| formula | space group | case | theory | result |
|---|---|---|---|---|
| MnFe₉CoPt intermetallic | I4/mmm | I4/mmm ordered phase, 0% dissimilar pairs | PBEsol+DMFT | long-time d-shell moment in the paramagnet (maximum over sites) 3.012 μ_B; max. d-shell μ_inst 3.342 μ_B |
| L10 FePt | P4/mmm | - | PBEsol+DMFT | long-time d-shell moment in the paramagnet (maximum over sites) 2.542 μ_B; max. d-shell μ_inst 2.790 μ_B |
| Mn₂Mo₂Cr₃Ru intermetallic | Pmmm | - | PBEsol+DMFT | long-time d-shell moment in the paramagnet (maximum over sites) 2.809 μ_B; max. d-shell μ_inst 3.185 μ_B |
| barium calcium ruthenium selenide Ba₂CaRuSe₆ | I4/m | - | PBEsol+DMFT | long-time d-shell moment in the paramagnet (maximum over sites) 0.303 μ_B; max. d-shell μ_inst 1.310 μ_B |
| titanium niobium oxide TiNbO₄ | I4̄m2 | - | PBEsol+DMFT | long-time d-shell moment in the paramagnet (maximum over sites) 0.818 μ_B; max. d-shell μ_inst 1.361 μ_B |
| SrNi2Ga2 | I4/mmm | - | PBEsol+DMFT | long-time d-shell moment in the paramagnet (maximum over sites) 0.088 μ_B; max. d-shell μ_inst 0.977 μ_B; quasiparticle mass renormalisation 1.220 |
| Pd₂Ag intermetallic | I4/mmm | - | PBEsol+DMFT | long-time d-shell moment in the paramagnet (maximum over sites) 0.068 μ_B; max. d-shell μ_inst 0.654 μ_B; quasiparticle mass renormalisation 1.130 |
| Mn₂Co₅ intermetallic | R3̄m | - | PBEsol+DMFT | long-time d-shell moment in the paramagnet (maximum over sites) 2.714 μ_B; max. d-shell μ_inst 3.156 μ_B |
| vanadium sulfide VS | Pnma | [100] axis strained uniaxially by +0.8% | PBEsol+DMFT | long-time d-shell moment in the paramagnet (maximum over sites) 0.463 μ_B; max. d-shell μ_inst 1.907 μ_B; quasiparticle mass renormalisation 1.559 |
| ZrVMo2N4 | P2/m | P2/m order with 22% unlike pairs | PBEsol+DMFT | long-time d-shell moment in the paramagnet (maximum over sites) 0.413 μ_B; max. d-shell μ_inst 1.788 μ_B; quasiparticle mass renormalisation 1.353 |
| MnAg2 | C2/m | - | PBEsol+DMFT | long-time d-shell moment in the paramagnet (maximum over sites) 3.791 μ_B; max. d-shell μ_inst 3.872 μ_B |
| MnGeF₄ | R3̄m | - | PBEsol+DMFT | long-time d-shell moment in the paramagnet (maximum over sites) 4.930 μ_B; max. d-shell μ_inst 4.937 μ_B |